DFT results

r2SCAN gives L12 Pt3In (space group Pm-3m) (+2.25% uniaxial strain along [111], other dimensions held) a ⟨d_NN⟩ of 2.838 Å, a minimum first-shell coordination distance d_min of In of 2.838 Å and a distance from In to its farthest first-shell neighbor of 2.881 Å.

PBEsol predicts that Ta2Ni4Al5Ge (space group I4/mmm, tetragonal) has a bulk elastic modulus of 172 GPa.

PET-OMAD-S (machine-learned potential) gives Sn2Cd3STe4 (space group R3m, rhombohedral) a cell volume per atom of 35 A^3/atom.

r2SCAN predicts that Al5C3N (space group P6_3mc, hexagonal) has a cell parameter a of 3.289 Å, a cell length c of 21.68 Å, a ρ of 3.023 g/cm^3, a ⟨d_NN⟩ of 1.922 Å, a minimum first-shell coordination distance d_min of Al of 1.841 Å and a distance from Al to its farthest first-shell neighbor of 2.136 Å. In the lab, it shows a = 3.281, c = 21.67 Å (X-ray diffraction) and a density of 3.039 g/cm³ (X-ray density, X-ray diffraction).